Simulation summary

- As1 In1 O3 [R3m, No. 160]: HSEsol calculated band gap 4.43 eV